Calculated properties

At the harmonic transition-state theory on RPBE//rev-vdW-DF2 level, CCHCHCC* → CHCHC* + C2* on Mo(321) shows a lg(k$_{fwd}$/s⁻¹) at 200 °C of 2.5, a lg(k$_{fwd}$/s⁻¹) at 300 °C of 4.4, a lg(k$_{fwd}$/s⁻¹) at 400 °C of 5.7 and a log10 of the reverse rate constant in s⁻¹ at 300 °C, per site at unit coverages of 0.4.
At the harmonic transition-state theory on r2SCAN+rVV10//rev-vdW-DF2 level, the reaction Ru(acac)* → Ru* + acac* on Ru(10-11) (acac: acetylacetonate) (remark: the same calculation in rev-vdW-DF2 missed its lab check on barriers; close to its periodic image, so may depend on the cell's size; the barrier may be too low, as DFT didn't follow the whole path) shows a lg(k$_{fwd}$/s⁻¹) at 200 °C of 5.3, a lg(k$_{fwd}$/s⁻¹) at 300 °C of 6.5 and a lg(k$_{fwd}$/s⁻¹) at 400 °C of 7.4.
At the harmonic transition-state theory on r2SCAN+rVV10//rev-vdW-DF2 level, the reaction RhCp(CO)2* + H* → Rh(CO)2* + CpH* on Rh(111) precovered with 12.7 H per nm² (1.57 nm² cell) (remark: the same calculation in rev-vdW-DF2 missed its lab check on clean surfaces' barriers; the barrier may be too high, as the path starts above the reactants' lowest state; no saddle was found on the path; the slab's lower magnetic state isn't used; may be too fast, as any rise to the separated fragments isn't counted) shows a log10 k$_{fwd}$ (s⁻¹ per site, unit coverages) at 200 °C of -14.9, a log10 k$_{fwd}$ (s⁻¹ per site, unit coverages) at 300 °C of -9.6 and a log10 k$_{fwd}$ (s⁻¹ per site, unit coverages) at 400 °C of -5.8.
At the harmonic transition-state theory on RPBE//rev-vdW-DF2 level, the reaction Ti(CH3)2(Cp)* → Ti(CH3)(Cp)* + CH3* on Si-terminated C49-TiSi2(021) (axes a < c < b) shows a lg(k$_{fwd}$/s⁻¹) at 200 °C of 6.6, a lg(k$_{fwd}$/s⁻¹) at 300 °C of 7.6, a lg(k$_{fwd}$/s⁻¹) at 400 °C of 8.3 and a log10 of the reverse rate constant in s⁻¹ at 300 °C, per site at unit coverages of -1.3.
At the harmonic transition-state theory on RPBE//rev-vdW-DF2 level, CHCC(O)CHCCC* → CHCC(O)CHC* + C2* on Ir(211) shows a lg(k$_{fwd}$/s⁻¹) at 200 °C of -3.1, a lg(k$_{fwd}$/s⁻¹) at 300 °C of -0.2, a lg(k$_{fwd}$/s⁻¹) at 400 °C of 1.8 and a log10 of the reverse rate constant in s⁻¹ at 300 °C, per site at unit coverages of -4.3.